interstitial Ir in amorphous Ta<sub>2</sub>O<sub>5</sub>, in charge state +2, E<sub>F</sub> = (E<sub>VBM</sub> + E<sub>CBM</sub>)/2, averaged over the most favourable site per cell by r2SCAN meta-GGA (remark: not checked against measurements; a learned potential made the glass) → solution energy relative to bulk Ir 2.24 eV, solution energy referenced to the isolated Ir atom -4.86 eV
rhodium aluminide in No. 221, Cu-on-Al substitution (CuAl) by PBEsol on r2SCAN geometries (remark: not checked against measurements) → defect formation energy of dissolved Cu, chemical potentials fixed by bulk Cu and bulk Al 1.40 eV
interstitial Mo in amorphous Hf<sub>2</sub>Si<sub>2</sub>O<sub>5</sub>N<sub>2</sub>, in charge state +3, E<sub>F</sub> = (E<sub>VBM</sub> + E<sub>CBM</sub>)/2, averaged over the most favourable site per cell by DD-PBE0 on r2SCAN geometries (remark: not checked against measurements; a learned potential made the glass) → solution energy referenced to the isolated Mo atom -3.60 eV
iridium monosilicide in No. 62, Al-on-Ir substitution (AlIr) by optB86b-vdW on r2SCAN geometries (remark: not checked against measurements) → defect formation energy of dissolved Al, chemical potentials fixed by bulk Al and bulk Ir 0.27 eV
TiAlN<sub>2</sub> in No. 141, Sb-on-N substitution (SbN), alloy with an ordered atomic arrangement by optB86b-vdW on r2SCAN geometries (remark: not checked against measurements) → heat of solution of antimony (references: bulk Sb, N<sub>2</sub>) 12.21 eV
zirconium carbide in No. 225, interstitial O (O<sub>i</sub>), lowest-energy site, O kicks out C and occupies its site, O coordinated by 6 Zr and 1 C, host C displaced off-lattice, O referenced to H<sub>2</sub>O with H<sub>2</sub> as by-product by PBEsol on rescaled r2SCAN geometries (remark: not checked against measurements) → energy of solution ΔE<sub>sol</sub> (ZPE not included) 1.58 eV, solution energy with zero-point vibrational energy (ZPVE) evaluated at the r2SCAN level 1.35 eV
silicon-rich hydrogenated amorphous silicon nitride (SiN:H) with 13% H (modelled as Si52N56H16), one H2 molecule, at one cell's lowest site, centred 2.09 Å from the nearest atom of the undisturbed glass, closest contact H to H 2.10 Å by PBE0-D3(BJ) on r2SCAN+rVV10 geometries (remark: not checked against measurements; the glass is a bond-switching model) → insertion energy (from the gas phase, negative when bound) -0.05 eV
titanium silicon carbide in No. 194, Sb-on-Ti substitution (SbTi), lowest-energy inequivalent site by PBEsol on r2SCAN geometries (remark: not checked against measurements) → defect formation energy of dissolved Sb, chemical potentials fixed by bulk Sb and bulk Ti 5.55 eV
molybdenum monocarbide in No. 187, interstitial Zn (Zn<sub>i</sub>) by PBEsol on r2SCAN geometries (remark: not checked against measurements) → solution energy of Zn relative to bulk Zn 6.63 eV
ScAl in No. 221, Ta-on-Al substitution (TaAl) by RPBE on r2SCAN geometries (remark: not checked against measurements) → defect formation energy of dissolved Ta, chemical potentials fixed by bulk Ta and bulk Al 0.54 eV
ditungsten carbide in No. 162, interstitial Au (Au<sub>i</sub>) by RPBE on r2SCAN geometries (remark: not checked against measurements) → solution energy of Au relative to bulk Au 6.05 eV
an extra Y atom in amorphous SiOCN with 11% H, charge +3, Fermi level at mid-gap, mean over cells' lowest sites by r2SCAN+rVV10 on r2SCAN geometries (remark: not checked against measurements; the glass is a bond-switching model; the glass settled further in some cells) → solution energy relative to bulk Y 1.15 eV, solution energy referenced to the isolated Y atom -3.19 eV
HfC in Fm-3m, Zn on Hf's site, rich limits set by the pure elements or spontaneous vacancies, ignoring other compounds by RPBE on r2SCAN geometries (remark: not checked against measurements) → solution energy of Zn under Hf-rich conditions, relative to bulk Zn 5.45 eV, solution energy of Zn under C-rich conditions, relative to bulk Zn 4.33 eV
PtAl2 in Fm-3m, La on Al's site by PBEsol on r2SCAN geometries (remark: not checked against measurements; may not be converged with the cell's size) → defect formation energy of dissolved La, chemical potentials fixed by bulk La and bulk Al 1.44 eV
molybdenum disilicide in No. 139, Ir-on-Mo substitution (IrMo) by r2SCAN meta-GGA (remark: not checked against measurements; may not be converged with the cell's size) → defect formation energy of dissolved Ir, chemical potentials fixed by bulk Ir and bulk Mo 1.27 eV
ruthenium monosilicide in No. 221, Al-on-Ru substitution (AlRu), Δμ<sub>i</sub> ≤ 0 and vacancy E<sub>f</sub> ≥ 0 as the only bounds on the rich limits, no limits from other compounds by optB86b-vdW on r2SCAN geometries (remark: not checked against measurements; may not be converged with the cell's size) → solution energy of Al under Ru-rich conditions, relative to bulk Al 2.34 eV, solution energy of Al under Si-rich conditions, relative to bulk Al 1.74 eV
interstitial Mo in a-C:H (36 at.% H), q = 0, average of the lowest-energy sites of the cells by r2SCAN meta-GGA (remark: not checked against measurements; the glass is a bond-switching model; an electronic state is unsure) → solution energy relative to bulk Mo 1.91 eV
pentatitanium trisilicide in No. 193, vanadium-on-Si substitution, Δμ<sub>i</sub> ≤ 0 and vacancy E<sub>f</sub> ≥ 0 as the only bounds on the rich limits, no limits from other compounds by PBEsol on r2SCAN geometries (remark: not checked against measurements) → solution energy of V under Ti-rich conditions, relative to bulk V 0.92 eV, solution energy of V under Si-rich conditions, relative to bulk V 3.15 eV
platinum in No. 225, vacancy-trapped argon, Ar coordinated by 12 Pt, vacancy formation energy included, referenced to Ar gas by r2SCAN meta-GGA (remark: not checked against measurements; run without spin, though r2SCAN would give the crystal moments) → energy of solution ΔE<sub>sol</sub> (ZPE not included) 5.76 eV, dissolution energy including zero-point vibrational energy 5.80 eV
VN in P-6m2, Ag on V's site by RPBE on r2SCAN geometries (remark: not checked against measurements) → defect formation energy of dissolved Ag, chemical potentials fixed by bulk Ag and bulk V 6.58 eV
an extra Co atom in amorphous SiO2 with one OH group to six Si, charge -1, Fermi level at mid-gap, mean over cells' lowest sites by DD-PBE0 on r2SCAN geometries (remark: not checked against measurements; the glass is a bond-switching model; an electronic state is unsure) → solution energy referenced to the isolated Co atom 1.48 eV
titanium monosilicide in No. 62, Co-on-Si substitution (CoSi), Δμ<sub>i</sub> ≤ 0 and vacancy E<sub>f</sub> ≥ 0 as the only bounds on the rich limits, no limits from other compounds by r2SCAN meta-GGA (remark: not checked against measurements) → solution energy of Co under Ti-rich conditions, relative to bulk Co -0.29 eV, solution energy of Co under Si-rich conditions, relative to bulk Co 1.32 eV
Mo<sub>3</sub>Al in No. 223, Au-on-Al substitution (AuAl), Δμ<sub>i</sub> ≤ 0 and vacancy E<sub>f</sub> ≥ 0 as the only bounds on the rich limits, no limits from other compounds by PBEsol on r2SCAN geometries (remark: not checked against measurements) → solution energy of Au under Mo-rich conditions, relative to bulk Au 0.55 eV, solution energy of Au under Al-rich conditions, relative to bulk Au 1.50 eV
added germanium atom in sp²-hybridized amorphous BN, in charge state +1, E<sub>F</sub> = (E<sub>VBM</sub> + E<sub>CBM</sub>)/2, averaged over the most favourable site per cell by HSE06 on r2SCAN geometries (remark: not checked against measurements; the glass is a bond-switching model; the guest binds to a flaw of the glass in some cells; the glass settled further in some cells) → solution energy referenced to the isolated Ge atom -3.11 eV
Ti2AlN in P63/mmc, interstitial Cr by RPBE on r2SCAN geometries (remark: not checked against measurements) → solution energy of Cr relative to bulk Cr 3.10 eV
interstitial Ni in amorphous ZnSnO<sub>3</sub>, in charge state +3, E<sub>F</sub> = (E<sub>VBM</sub> + E<sub>CBM</sub>)/2, averaged over the most favourable site per cell by r2SCAN+rVV10 on r2SCAN geometries (remark: not checked against measurements; a learned potential made the glass; charge or spin leaves the guest in some cells) → solution energy relative to bulk Ni -0.76 eV, solution energy referenced to the isolated Ni atom -5.61 eV
interstitial Re in amorphous Zr<sub>41</sub>Si<sub>11</sub>N<sub>48</sub>, atom relaxed after insertion at the largest voids, unweighted mean over sites by PBEsol on r2SCAN geometries (remark: not checked against measurements; a learned potential made the glass) → solution energy relative to bulk Re 1.39 eV
an extra Ta atom in amorphous Mo2C, relaxed from the largest voids, mean over sites by PBEsol on r2SCAN geometries (remark: not checked against measurements; a learned potential made the glass) → solution energy relative to bulk Ta 0.76 eV
RhSi in Pnma, Al on Rh's site, rich limits set by the pure elements or spontaneous vacancies, ignoring other compounds by r2SCAN meta-GGA (remark: not checked against measurements) → solution energy of Al under Rh-rich conditions, relative to bulk Al 1.74 eV, solution energy of Al under Si-rich conditions, relative to bulk Al 0.05 eV
trimolybdenum silicide in No. 223, Sn-on-Si substitution (SnSi) by optB86b-vdW on r2SCAN geometries (remark: not checked against measurements) → defect formation energy of dissolved Sn, chemical potentials fixed by bulk Sn and bulk Si 1.72 eV
RuTi in No. 221, interstitial N (N<sub>i</sub>), lowest-energy site, N coordinated by 2 Ru and 4 Ti, N from NH<sub>3</sub> with H<sub>2</sub> as by-product by PBEsol on rescaled r2SCAN geometries (remark: not checked against measurements) → energy of solution ΔE<sub>sol</sub> (ZPE not included) 0.83 eV, solution energy with zero-point vibrational energy (ZPVE) evaluated at the r2SCAN level 0.43 eV
an extra Ge atom in hydrogenated amorphous carbon (a-C:H) with 36% H, charge +1, Fermi level at mid-gap, mean over cells' lowest sites by DD-PBE0 on r2SCAN geometries (remark: not checked against measurements; the glass is a bond-switching model; charge or spin leaves the guest in some cells; the glass settled further in some cells) → solution energy referenced to the isolated Ge atom 0.00 eV